First-principles data

Calculations on a (101̄0)-oriented film of ordered Zr₀.₅Ti₀.₅Mn₂ (about 12 Å thick, with Co for the outermost Mn) with DFT-PBEsol (remark: doubtful) yield a net magnetic moment μ of 0.06 Bohr magnetons per atom.
With DFT-r2SCAN, we obtain for a neutral F self-interstitial in CuFr₂F₆ [Fm3̄m] (36-atom cell) (remark: doubtful: the cells may differ in a second way, such as a distortion that only some of them made, so their differences needn't come from the stated change) an electronic DOS in a window of about ±0.4 eV centered on the Fermi energy of 0.321 states/eV per atom.
Calculations on the (112̄0) face of HfZnN₂ [P3m1] (9.7 Å film) with HSE12 yield an electron affinity of 1.60 eV.
Calculations on a Te atom occupying a Ge lattice site in chalcopyrite zinc germanium phosphide [I4̄2d] (1 in 8) with DFT-HSE06 (remark: doubtful: it includes the strain energy of another functional's geometry) yield a substitutional energy of 3.19 eV.
Calculations on Ir₅Sc₆Mg [Immm] with vdW-DF2 (remark: doubtful: it includes the strain energy of another functional's geometry) yield an E_f of -0.98 eV/atom.
With rVV10, we obtain for a Sb atom occupying an Os lattice site in osmium tetrachloride [Cmmm] (1 in 6) (remark: doubtful) a M_tot per cell of 2.956 μB.
Calculations on a La atom occupying an Y lattice site (site 3 of 3) in ordered Mg₀.₅Zn₁.₅Y [P3̄m1] (1 in 12) with SevenNet-0 (machine-learned potential) yield a substitutional energy of 0.14 eV.
Calculations on B1 titanium carbide with DFT-HSE06 yield an electronic DOS in a window of about ±0.4 eV centered on the Fermi energy of 0.088 states/eV per atom.
Calculations on SnAlMg₄ [P4/mmm] with DFT-HSE06 (remark: doubtful: it includes the strain energy of another functional's geometry) yield an E_f of -0.04 eV/atom.
With DFT-HSE06, we obtain for a neutral vacancy on the B sublattice (9-fold site) in W₂TaB₄ [Immm] (35-atom cell) an electronic DOS in a window of about ±0.4 eV centered on the Fermi energy of 0.242 states/eV per atom.
With DD-PBE0, we obtain for a Sc atom occupying a Hf lattice site in vacancy-ordered double perovskite rubidium hafnium chloride (1 in 4) a theoretical max. energy gap near EF of 5.244 eV and a max. atomic spin moment ms of 0.120 μB.
Calculations on CuAgEuGe₂ [F222] with DFT-PBEsol yield a theoretical band gap of 0.00 eV.